* LiPb2ReO6 in Fm-3m: r²SCAN effective mass of electrons 0.75 m₀